Computed values

crystal & space group & case & functional & remark & result \\
\hline
Mg2IrSi2 & P4/mbm & neutral Ir interstitial, 40-atom cell, from the pure elements & HSE06 & doubtful: it includes the strain energy of another functional's geometry & formation energy E_f -0.4 eV \\
lanthanum scandium oxide (LaScO3) & #161 & - & MACE-MPA-0 (machine-learned potential) & - & Hill-averaged shear modulus G_H 67.72 GPa; E_VRH 169.4 GPa; isotropic Poisson ratio (VRH) 0.251; speed of sound (longitudinal, polycrystalline) 6.001 km s⁻¹; polycrystalline shear wave velocity 3.462 km s⁻¹; θ_D^el 479.1 K \\
YInV2O8 & #119 & (100) face, t_film = 10.5 Å & r2SCAN+D3(BJ)-ATM & - & VBM depth below vacuum 7.7 eV \\
Rh7Al3 & #12 & (100) face, t_film = 12.8 Å & r2SCAN-L & doubtful: it includes the strain energy of another functional's geometry & surface energy 2.1 J m⁻² \\